First-principles data

Compound; Symmetry; Theory; Electronic density of states near the Fermi level (within about 0.4 eV) [states/eV per atom]
BiCGeSc₄; P2₁/m; HSE06; 0.504